{"compound": "Co4Ni4N (cobalt nickel nitride)", "space_group": "I4/mmm", "system": "+2.4% uniaxial strain along [001]", "method": "HSE06", "N(E) within ~0.2 eV of EF [states/eV per atom]": 0.340, "degree of spin polarisation around EF [%]": -44.77, "highest spin moment of any atom [μ_B]": 2.140}
{"compound": "CoPtNi2Si4 (cobalt platinum nickel silicide)", "space_group": "I4mm", "system": "-1.2% biaxial strain in the (001) plane", "method": "r2SCAN+rVV10+SOC", "N(E) within ~0.2 eV of EF [states/eV per atom]": 0.287, "E(ε) − E(0) [meV per atom]": 3.706, "average of the two in-plane principal stresses (tension taken as positive) [GPa]": -4.220}
{"compound": "ScBiS2 (scandium bismuth sulfide)", "space_group": "C2/c", "method": "OFR2", "N(E) within ~0.2 eV of EF [states/eV per atom]": 0.128}
{"compound": "TiV4Mo", "space_group": "F-43m", "method": "PBEsol", "N(E) within ~0.2 eV of EF [states/eV per atom]": 1.610, "VRH shear modulus G [GPa]": 34.71, "polycrystalline Young's modulus (Hill) [GPa]": 98.35, "elastic stiffness coefficient c11 [GPa]": 250.1, "elastic stiffness coefficient c12 [GPa]": 170.0, "elastic stiffness coefficient c44 [GPa]": 31.54}
{"compound": "VGe2", "space_group": "P6222", "method": "LDA", "remark": "doubtful: the average over energy may be far from the value at the Fermi level itself, and can even change the other way", "N(E) within ~0.2 eV of EF [states/eV per atom]": 0.619}
{"compound": "PdCo2B (palladium cobalt boride)", "space_group": "Cmcm", "method": "PBEsol", "N(E) within ~0.2 eV of EF [states/eV per atom]": 0.828, "degree of spin polarisation around EF [%]": -43.23, "highest spin moment of any atom [μ_B]": 1.155}
{"compound": "Fe3CoMn2 intermetallic", "space_group": "C2/m", "system": "+1.6% biaxial strain in the (001) plane, other dimensions held", "method": "HSEsol", "N(E) within ~0.2 eV of EF [states/eV per atom]": 0.390, "degree of spin polarisation around EF [%]": -46.77, "highest spin moment of any atom [μ_B]": 3.579}
{"compound": "Ta3Au", "space_group": "Cmmm", "system": "at 8 GPa", "method": "r2SCAN", "N(E) within ~0.2 eV of EF [states/eV per atom]": 0.715, "avg. Fermi velocity vF [10⁵ m/s]": 4.364, "VRH shear modulus G [GPa]": 67.93, "polycrystalline Young's modulus (Hill) [GPa]": 186.0, "Poisson's ratio (Voigt–Reuss–Hill average)": 0.369, "longitudinal sound speed in the polycrystalline material [km/s]": 4.263}
{"compound": "Pt3Cu3Al2 intermetallic", "space_group": "Pmmm", "method": "PBEsol", "N(E) within ~0.2 eV of EF [states/eV per atom]": 0.234, "VRH shear modulus G [GPa]": 83.68, "polycrystalline Young's modulus (Hill) [GPa]": 220.6, "Poisson's ratio (Voigt–Reuss–Hill average)": 0.318, "longitudinal sound speed in the polycrystalline material [km/s]": 4.918, "shear sound speed (polycrystalline) [km/s]": 2.540}
{"compound": "RbKHgSb (rubidium potassium mercury antimonide)", "space_group": "P-3m1", "method": "r2SCAN", "N(E) within ~0.2 eV of EF [states/eV per atom]": 0.544, "energy relative to the P-6m2 phase [meV per atom]": -4.05}
{"compound": "MnSn2 intermetallic", "space_group": "I4/mcm", "system": "+2.4% uniaxial strain along [001], other dimensions held", "method": "v2-sregTM", "N(E) within ~0.2 eV of EF [states/eV per atom]": 0.515, "degree of spin polarisation around EF [%]": -21.95, "highest spin moment of any atom [μ_B]": 2.462, "experimental value": "unstrained MnSn2 (I4/mcm): ordered moment 2.33 μB (for Mn)"}
{"compound": "PtPd3Ga4 intermetallic", "space_group": "R3", "method": "PBEsol", "N(E) within ~0.2 eV of EF [states/eV per atom]": 0.241}
{"compound": "ZrCu4Cd intermetallic", "space_group": "F-43m", "method": "r2SCAN-L", "N(E) within ~0.2 eV of EF [states/eV per atom]": 0.250}
{"compound": "Pt2Pd5 intermetallic", "space_group": "C2/m", "method": "PBEsol", "N(E) within ~0.2 eV of EF [states/eV per atom]": 1.945}
{"compound": "NbPt5Cu2 intermetallic", "space_group": "I4/mmm", "method": "HSE06", "remark": "doubtful: the average over energy may be far from the value at the Fermi level itself, and can even change the other way", "N(E) within ~0.2 eV of EF [states/eV per atom]": 0.274}
{"compound": "Sc6Sn2C (scandium tin carbide)", "space_group": "P-3m1", "system": "on the lattice of Sc6Sn2O", "method": "r2SCAN+rVV10", "remark": "doubtful: the average over energy may be far from the value at the Fermi level itself, and can even change the other way", "N(E) within ~0.2 eV of EF [states/eV per atom]": 1.150}
{"compound": "D03-ordered Fe3Al", "system": "+2% biaxial strain in the (111) plane, other dimensions held", "method": "r2SCAN", "N(E) within ~0.2 eV of EF [states/eV per atom]": 0.877, "avg. Fermi velocity vF [10⁵ m/s]": 3.094, "degree of spin polarisation around EF [%]": -62.44, "highest spin moment of any atom [μ_B]": 2.735, "experimental value": "unstrained Fe3Al (D03, Fm-3m): ordered moment 1.46 μB (for Fe, 298 K, A site, neutron diffraction)"}
{"compound": "MnB (manganese boride)", "space_group": "Cmcm", "method": "r2SCAN", "N(E) within ~0.2 eV of EF [states/eV per atom]": 0.324, "avg. Fermi velocity vF [10⁵ m/s]": 3.365, "degree of spin polarisation around EF [%]": 10.93, "highest spin moment of any atom [μ_B]": 2.288}
{"compound": "Ca2Rh", "space_group": "I4/mmm", "method": "HISS", "N(E) within ~0.2 eV of EF [states/eV per atom]": 0.375, "energy relative to the Fm-3m phase [meV per atom]": -112.4}
{"compound": "AuCuIn2Sn4", "space_group": "P3m1", "method": "BLYP", "remark": "doubtful", "N(E) within ~0.2 eV of EF [states/eV per atom]": 0.387}
{"compound": "Ti4C3Sn", "space_group": "R-3m", "method": "r2SCAN", "N(E) within ~0.2 eV of EF [states/eV per atom]": 0.393}
{"compound": "Ru3Ga intermetallic", "space_group": "Fm-3m", "method": "PBEsol", "N(E) within ~0.2 eV of EF [states/eV per atom]": 0.901, "avg. Fermi velocity vF [10⁵ m/s]": 2.318, "degree of spin polarisation around EF [%]": -13.23, "VRH shear modulus G [GPa]": 58.69, "polycrystalline Young's modulus (Hill) [GPa]": 164.1, "elastic stiffness coefficient c11 [GPa]": 285.9}
{"compound": "Sr2Ni2As2N", "space_group": "C2/m", "system": "-1% uniaxial strain along [001]", "method": "r2SCAN", "N(E) within ~0.2 eV of EF [states/eV per atom]": 0.565, "E(ε) − E(0) [meV per atom]": 0.626, "uniaxial tensile stress (negative in compression) [GPa]": -1.106}
{"compound": "MgRh4In3 intermetallic", "space_group": "Cmmm", "method": "PBEsol", "N(E) within ~0.2 eV of EF [states/eV per atom]": 0.202}